Calculated properties

1. hydroxylated monoclinic HfO2(-111), with 2.3 terminal OH and 2.3 bridging OH per nm², surface Hf atom (bonded to 6 O, and to N of the adsorbate; 1.8 Å below the adsorbate-free surface's top heavy atom) beside the adsorbed product of the step O-Hf(NMe2)3* → O-HfH(NMe2)2* + MeN=CH2 (earlier: Hf(NMe2)4 binds at O-H and loses NMe2 as HNMe2), coverage 0.76 per nm²: HSE06 ΔSCF on r²SCAN+rVV10 geometries (remark: its lab check passed, but had no case like this; the product may have lower forms; less sure for a transition metal in a compound) ΔBE(Hf 4f7/2) vs. the substrate peak 0.03 eV